DFT results

At the r2SCAN+rVV10 level, a neutral Mg atom on Al's site in bare AlN(11-20) (simulation cell of area 1.07 nm²) (remark: charges from the smooth valence density) shows a Bader charge of the Mg atom (in the top atomic layer) of 1.63 e, a Bader charge of the Mg atom (in the second atomic layer) of 1.62 e, a Bader charge of the Mg atom (in the fourth atomic layer) of 1.61 e and a Bader charge of the Mg atom (in the fifth atomic layer) of 1.61 e.
According to r2SCAN+rVV10, a top Mg atom (originally bonded to 5 O) carrying 2 Cl and 1 PEt3 (the surface has 2 H on its O atoms) on clean MgO(100) slab (cell area 1.41 nm²) (remark: a state may be metastable) has an atoms-in-molecules (AIM) Bader charge of Mg of 1.73 e, an overall QTAIM (Bader) charge of the ligands of -1.72 e, a displacement of the Mg atom toward the vacuum of 1.29 Å, a minimum Mg-surface bond length of 2.04 Å and a number of remaining Mg–surface bonds of 2.